Task: estimate the r²SCAN result for Ba4Pd4Te3Se in Imm2 (+1% biaxial strain in the (010) plane) (remark: without LO-TO splitting).
Answer: highest-frequency Γ mode without LO–TO splitting 149 1/cm

Task: estimate the HSE06+D3 result for S1 Se1 Zr1 in P2₁/m (-1.5% (100) biaxial strain).
Answer: volume 24 A^3/atom

Q: What does HSEsol give for Sc3RuAg2 in P4/mmm?
A: The lowest Γ-point phonon frequency excluding acoustic modes (imaginary reported as negative) is 79.63 1/cm.

Q: What does r²SCAN give for CdInAsS in R3m?
A: The volume is 27 A^3/atom.

Q: What does HSE06 give for Au1 Ir1 Pt1 Ti1 in Pmmm?
A: The formation enthalpy is -0.6 eV/atom.

Task: estimate the PBEsol result for C2 Cd1 Ga1 V4 in P6̄m2.
Answer: elastic stiffness c33 293.0 GPa, elastic stiffness c44 108.3 GPa, Hill-averaged Poisson ratio 0.228, longitudinal sound velocity v_l (polycrystalline) 6.871 km/s, transverse elastic wave velocity in the polycrystal 4.077 km/s and elastic-constant Debye temperature T_D 583.5 K

Q: What does optB88-vdW give for In1 Sb3 Se1 Te5 in R3m (remark: doubtful: it includes the strain energy of another functional's geometry)?
A: The formation enthalpy is -0.2 eV/atom.

Q: What does BEEF-vdW give for SnGeO3 in R3m (on the lattice of ZnGeO3)?
A: The calculated band gap is 0.0 eV.

Q: What does r²SCAN give for F1 In1 Mo1 O4 in C2/m?
A: The lattice parameter along the a axis is 9.123 angstrom, the length of lattice vector b is 7.111 angstrom, the cell length c is 8.342 angstrom, the density ρ is 4.086 g/cc, the average nearest-neighbor distance ⟨d_NN⟩ is 1.859 angstrom and the angle between the a and c axes of the conventional cell is 118.1 degrees.

Q: What does HSE06 give for gamma-phosphorus(V) nitride (under 8 GPa)?
A: The calculated band gap is 4.3 eV.
Experimentally, P3N5 (amorphous) has an optical gap of 5.1 eV (film, approximate value).

Task: estimate the r2SCAN+D3(BJ)-ATM result for ordered Cd₀.₂₅Zn₀.₇₅O in R3m (-1.6% (112̄0) biaxial strain).
Answer: volume 13 A^3/atom

Q: What does TM give for Ag1 As1 Y1 in P6̄m2?
A: The volume is 21 A^3/atom.

Task: estimate the vdW-DF-C09 result for K3Ta2BiO9 in P-3m1.
Answer: calculated band gap 1.4 eV

Task: estimate the mBEEF result for Br1 Ca2 Sb1 in R3̄m.
Answer: harmonic mean of the directional hole effective masses 0.586 m0

Task: estimate the HSE06 result for C4 Hf1 Mo2 Si1 in P3m1 (cell parameters taken from TiMo₂SiC₄).
Answer: electronic density of states near the Fermi level (within about 0.2 eV) 0.162 states/eV per atom

Q: What does LDA (VWN) give for C2 Mo1 N1 Zr2 in P3̄m1?
A: The electronic density of states near the Fermi level (within about 0.2 eV) is 0.349 states/eV per atom.

Task: estimate the r²SCAN result for Fe1 Ir1 Pt1 Ti1 in Pmmm (remark: doubtful).
Answer: net magnetic moment μ 0.7 μB per atom

Task: estimate the MACE-MPA-0 (machine-learned potential) result for Cl2 H2 K1 Na3 O2 in Pm.
Answer: volume 18 A^3/atom

Task: estimate the LDA result for Cu2 Fe1 Ni1 in I4̄m2.
Answer: electronic density of states near the Fermi level (within about 0.2 eV) 0.884 states/eV per atom, average Fermi velocity 2.582 10⁵ m/s, DOS spin polarization near E_F -64.10 % and largest single-site spin moment (m_max) 2.708 μ_B

Task: estimate the HSE06+D3 result for S3 Si1 Zn1 in R3̄.
Answer: lowest Γ-point phonon frequency excluding acoustic modes (imaginary reported as negative) 50.97 1/cm

Q: What does r2SCAN+D3(BJ) give for Al1 P1 S1 Sn1 in P3m1?
A: The conduction-band effective mass is 0.50 m0.

Task: estimate the TPSS result for MnAl in Pm-3m (-1% biaxial strain in the (111) plane).
Answer: electronic density of states near the Fermi level (within about 0.2 eV) 0.683 states/eV per atom, average Fermi velocity 4.343 10⁵ m/s, DOS spin polarization near E_F -32.63 % and largest single-site spin moment (m_max) 2.952 μ_B
In experiments on unstrained MnAl (τ, P4/mmm), the ordered moment is 1.94 μB (for Mn).

Q: What does PET-OMat-S (machine-learned potential) give for Ir2 Zn1 Zr1 in P4/mmm?
A: The elastic stiffness c44 is 85.89 GPa, the Hill-averaged Poisson ratio is 0.322, the longitudinal sound velocity v_l (polycrystalline) is 4.641 km/s, the transverse elastic wave velocity in the polycrystal is 2.378 km/s and the elastic-constant Debye temperature T_D is 315.8 K.

Q: What does PBEsol give for Ba1 Pt1 Zn1 in P6₃/mmc (uniaxial strain ∥ [112̄0]: +1%)?
A: The lowest Γ-point phonon frequency excluding acoustic modes (imaginary reported as negative) is 48.39 1/cm.

Task: estimate the r2SCAN+D3(BJ)+SOC result for Br6 Lu1 Rb1 Zn1 in P312.
Answer: conduction-band effective mass 0.62 m0

Q: What does PET-OMat-S (machine-learned potential) give for Ag1 Al4 Cu2 Ir1 in P3m1?
A: The K_0 is 121 GPa.

Task: estimate the HISS result for Ni6 Ta1 V1 in Cmmm (uniaxial strain ∥ [100]: +2%).
Answer: volume 11 A^3/atom

Q: What does r2SCANh give for Al1 As2 In5 Sb4 in P3m1?
A: The calculated direct gap E_g,dir is 0.287 eV.

Q: What does r2SCAN+rVV10 give for h-boron nitride?
A: The lowest Γ-point phonon frequency excluding acoustic modes (imaginary reported as negative) is 52.96 1/cm.

Q: What does r2SCAN+D3(BJ) give for Ge1 In1 S3 in C2/m ((001) biaxial strain, ε_∥ = -3%, ε_⊥ = 0)?
A: The strain energy E_s is 16.03 meV/atom and the mean in-plane stress σ_∥ (positive = tensile) is -4.091 GPa.

Task: estimate the LDA result for Mn2 Pt1 W1 in P4/mmm.
Answer: volume 13 A^3/atom

Q: What does HSE06 give for TlScF6 in R-3?
A: The calculated direct gap E_g,dir is 6.312 eV.